## orthorhombic Ca₃LaGe₂ (Pmc2₁)
DFT (PBEsol) results
bulk modulus: 41 GPa

## monoclinic Ca₄MnFe₃O₁₀ (P2₁/c)
r2SCAN+U results
bulk modulus: 135 GPa